Computed values

* RbAuH2 (space group I4/mcm): DFT-r2SCAN effective mass of conduction electrons within the a–b plane 0.61 m0, electron m* (∥ c) 0.18 m0
* LiAlF4 (space group C2/c): DFT-r2SCAN electron mass 19° off the a-axis 0.66 m0, electron effective mass along the b axis 0.67 m0, electron effective mass at 19° from c* 0.68 m0
* La2(SeO3)3 (space group P-1): DFT-r2SCAN effective mass of electrons at an angle of 9° to [111] 2.9 m0, effective mass of electrons at an angle of 15° to [10−1] 4.5 m0, effective mass of electrons at an angle of 12° to [1−10] 5.7 m0
* Ba2Sr3Sb4 (space group P21/c): r2SCAN+rVV10 electron effective mass along the b axis 0.52 m0, electron effective mass at 5° from the c axis 0.73 m0, electron effective mass at 5° from the normal to the bc plane 5.8 m0
* C4H10N4O6 (space group P21/c): r2SCAN+rVV10 electron mass 2° off the a-axis 3.9 m0, electron effective mass at 2° from c* 32 m0
* SrLaAgSe2S (space group Cmcm): r2SCAN+rVV10 electron mass parallel to the a-axis 0.55 m0, electron effective mass along the b axis 0.91 m0, electron m* (∥ c) 1.3 m0
* Sr10Co2Fe3Mo5O30 (space group P-1): r2SCAN+U effective mass of electrons at an angle of 13° to [111] 2.9 m0, effective mass of electrons at an angle of 20° to [1−10] 5.7 m0, electron effective mass at 20° from c* 17 m0
* CsTl2MgF5 (space group Immm): DFT-r2SCAN electron mass parallel to the a-axis 0.43 m0, electron effective mass along the b axis 0.67 m0, electron m* (∥ c) 1.2 m0
* BaLaAgSe3 (space group Cmcm): r2SCAN+rVV10 electron mass parallel to the a-axis 0.51 m0, electron effective mass along the b axis 1.0 m0, electron m* (∥ c) 1.1 m0
* TlSrInF6 (space group Imma): DFT-r2SCAN electron mass parallel to the a-axis 0.78 m0, electron effective mass along the b axis 0.98 m0, electron m* (∥ c) 24 m0
* SrAt2·2H2O (space group C2/c): DFT-r2SCAN electron effective mass at 3° from the c axis 0.22 m0, electron effective mass along the b axis 0.23 m0, electron effective mass at 3° from the normal to the bc plane 0.24 m0
* Er2(SeO3)3 (space group P-1): DFT-r2SCAN effective mass of electrons at an angle of 23° to [11−1] 1.3 m0, effective mass of electrons at an angle of 21° to [1−11] 1.9 m0, effective mass of electrons at an angle of 2° to [011] 4.0 m0
* Na4Y3NpS8 (space group R-3m): DFT-r2SCAN effective mass of conduction electrons within the a–b plane 0.45 m0, electron m* (∥ c) 0.76 m0
* Ba2Cu2NpSe5 (space group C2/m): r2SCAN+rVV10 electron effective mass at 7° from the c axis 2.8 m0, electron effective mass along the b axis 5.4 m0, electron effective mass at 7° from the normal to the bc plane 6.1 m0
* Ba5Sb2O2 (space group P4/mmm): r2SCAN+rVV10 effective mass of conduction electrons within the a–b plane 0.46 m0, electron m* (∥ c) 0.17 m0
* Li2Mg3Si2 (space group R3m): DFT-r2SCAN effective mass of conduction electrons within the a–b plane 0.29 m0, electron m* (∥ c) 0.38 m0
* BaCuCmO2(BO3) (space group P4bm): DFT-r2SCAN effective mass of conduction electrons within the a–b plane 0.70 m0, electron m* (∥ c) 43 m0
* CdS6I2 (space group C2/m): r2SCAN+rVV10 electron effective mass along the b axis 0.37 m0, electron effective mass at 23° from the c axis 0.65 m0, effective mass of electrons in the [101] direction 2.2 m0
* BiCuNiSe3 (space group P212121): DFT-r2SCAN electron effective mass along the b axis 0.39 m0, electron mass parallel to the a-axis 0.41 m0, electron m* (∥ c) 0.65 m0
* C3H7CdCl2NO2 (space group Pna21): r2SCAN+rVV10 electron m* (∥ c) 0.72 m0, electron mass parallel to the a-axis 0.96 m0, electron effective mass along the b axis 0.99 m0
* Sr2MnCl6 (space group P21/c): r2SCAN+U+rVV10 electron effective mass along the b axis 2.9 m0, electron mass parallel to the a-axis 3.4 m0, electron effective mass perpendicular to the ab plane 25 m0
* Zn2CrTa2O8 (space group P-1): r2SCAN+U effective mass of electrons at an angle of 11° to [11−1] 2.4 m0, effective mass of electrons at an angle of 8° to [111] 6.0 m0, effective mass of electrons at an angle of 15° to [1−10] 11 m0
* Na2GeO2(OH)2·5H2O (space group P21): r2SCAN+rVV10 electron effective mass along the b axis 0.49 m0, electron mass 5° off the a-axis 0.51 m0, electron effective mass at 5° from c* 0.66 m0
* C18H22MgO14 (space group P-1): r2SCAN+rVV10 electron mass 16° off the a-axis 1.7 m0, conduction-band effective mass 17° off the ac-plane normal 2.1 m0
* Li4PdIrO6 (space group C2): DFT-r2SCAN electron mass 2° off the a-axis 4.3 m0, electron effective mass along the b axis 6.4 m0, electron effective mass at 2° from c* 18 m0
* Cs2KYCl6 (space group P21/c): r2SCAN+rVV10 electron effective mass at 4° from c* 2.0 m0, electron effective mass along the b axis 3.3 m0, electron mass 4° off the a-axis 3.6 m0
* AgCuSO4 (space group I-4): DFT-r2SCAN effective mass of conduction electrons within the a–b plane 0.49 m0, electron m* (∥ c) 0.75 m0
* Sr3LaTa3O12 (space group R3m): DFT-r2SCAN effective mass of conduction electrons within the a–b plane 1.1 m0, electron m* (∥ c) 11 m0
* ZnScCrO4 (space group Imma): r2SCAN+U electron mass parallel to the a-axis 0.94 m0, electron effective mass along the b axis 1.2 m0, electron m* (∥ c) 2.0 m0
* HoYO2Te (space group P21/m): DFT-r2SCAN effective mass of electrons at an angle of 11° to [10−1] 0.43 m0, electron effective mass along the b axis 0.87 m0, effective mass of electrons at an angle of 19° to [101] 0.99 m0
* TlP5 (space group Pmc21): DFT-r2SCAN electron m* (∥ c) 0.61 m0, electron effective mass along the b axis 1.2 m0, electron mass parallel to the a-axis 1.3 m0
* NaOH (space group P21/m): r2SCAN+rVV10 electron effective mass along the b axis 0.45 m0, effective mass of electrons at an angle of 10° to [10−1] 0.46 m0, effective mass of electrons at an angle of 14° to [101] 0.53 m0